Computed values

compound & space group & system & theory & remark & result \\
\hline
atomic Cl adsorbed on fluorinated anatase TiO2(001), with 4.7 terminal F per nm² & - & coverage 0.78 per nm² & rev-vdW-DF2//r2SCAN+rVV10 & not checked against measurements; distant slab atoms move, so it may depend on the cell's size; the real surface's reconstruction is left out & adsorption energy (negative if bound) -0.69 eV; adsorption energy (against half a free Cl2 molecule) 0.73 eV \\
Mo(NH)F3* + H* → Mo(NH)F2* + HF* on the Mo/N-terminated β-Mo2N(001) surface & - & - & rev-vdW-DF2 & - & Mo-F distance in the transition state (breaking bond) 3.49 Å; F-H distance in the transition state (forming bond) 1.14 Å; magnitude of the transition state's imaginary frequency (rigid slab) 532 cm-1; net Bader charge on the adsorbate in the transition state -1.40 e; zero-point correction to the forward barrier -0.07 eV \\
wurtzite ZnO & P63mc & Ca migration by the vacancy mechanism, path: the lowest for long-range travel within one plane, on Zn's site, paired with a vacancy of Zn, charge -2 & PBEsol & a rival form or path lies close; not checked against measurements & lowest principal value of the saddle's elastic dipole less the ground state's orientation average (positive if it expands the crystal) -3.4 eV; middle principal value of the saddle's elastic dipole less the ground state's orientation average (positive if it expands the crystal) -1.7 eV; highest principal value of the saddle's elastic dipole less the ground state's orientation average (positive if it expands the crystal) 8.0 eV \\
pair of neutral Cs atoms in vacuum & - & lowest-energy spin-unrestricted solution found & scalar-relativistic r2SCAN & - & expectation value of S² (0.35 Å apart) 0.00; expectation value of S² (0.4 Å apart) 0.00; expectation value of S² (0.45 Å apart) 0.00; expectation value of S² (0.5 Å apart) 2.00; expectation value of S² (0.6 Å apart) 2.00; expectation value of S² (0.7 Å apart) 2.00 \\
interstitial C near the interface of SiO2 on the polar faces of 4H-SiC & - & 4.5 Å into the amorphous SiO2 from interface 2, the C face, (000-1), of 4H-SiC against SiO2, bonded to 1 O + 1 Si at charge +2, bonded to 1 O + 2 Si at charge -2 & HSE06 & one site in one model; this method missed its lab check & isotropic C-13 hyperfine coupling of the atom with the most spin (charge state -1) 220.1 MHz \\
β-Si3N4 & P63/m & Nb on Si's site, charge +1, no free-carrier scattering, 1e20 defects/cm³, averaged over directions & HSE06 (partly with r2SCAN force constants) + T-matrix and Boltzmann transport & the same calculation in r2SCAN missed its lab check on dopants that give free carriers; may not be converged in the phonon mesh; this method makes the pure crystal's conductivity far too high & lattice thermal conductivity at 300 K (with only the defect's mass change) 102 W/(m K) \\
the reaction SiF3N(CH3)2* → N(CH3)2* + SiF3* on Si-terminated CoSi2(111) & - & - & rev-vdW-DF2 & this method missed its lab check; only an estimate, as no saddle converged & activation barrier from the adsorbed reactant 1.01 eV; energy of the transition state relative to the gas-phase reactant 0.48 eV \\
polar dissociation of an isolated OsOCl molecule to OsO⁺ and Cl⁻ by electron impact & - & - & r2SCAN-D4//ωB97X-D3(BJ) & not checked against measurements; a ground state's spin is unsure & thermochemical threshold energy at 0 K 9.96 eV \\
4H-carborundum & - & interstitial tin diffusion, path: the lowest for long-range travel within one plane, charge 0 & r2SCAN & depends on the cell's size; a rival form or path lies close; not checked against measurements & migration barrier at a hydrostatic volume change of -1.5% 2.809 eV; migration barrier at a hydrostatic volume change of +1.5% 2.779 eV; migration barrier at -2% biaxial strain in the (001) plane 2.054 eV; migration barrier at -1% strain under uniaxial stress along [100] in the most favourable orientation 2.704 eV; migration barrier at +1% strain under uniaxial stress along [100] in the most favourable orientation 3.030 eV \\
bare monoclinic ZrO2(-111) & - & reaction Zr* + 4 HCOOH(g) → Zr vacancy holding 4 H + Zr(HCOO)4(g) at a top Zr atom (originally bonded to 6 O), 1.33 nm² cell & ωB97M-V//r2SCAN+rVV10 & r2SCAN+rVV10 missed its lab check on which materials etch & overall reaction energy per atom removed -1.59 eV \\
hydroxylated monoclinic HfO2(001), with 7.6 bridging OH per nm² & - & surface O atom (bonded to 4 Hf; 2.8 Å below the surface's top heavy atom; one of 8 alike) & r2SCAN on r2SCAN+rVV10 geometries & - & Bader charge of O (ground state) -1.34 e; Bader charge of O (with the core hole, counting its charge) -0.82 e \\
the reaction TaF5* + SiCl3* → TaF4* + SiCl3F* on Si-terminated TaSi2(10-12) & - & - & optB88-vdW//rev-vdW-DF2 & the same calculation in rev-vdW-DF2 missed its lab check; further bonds break past the saddle & activation barrier from the separately adsorbed reactants 0.91 eV \\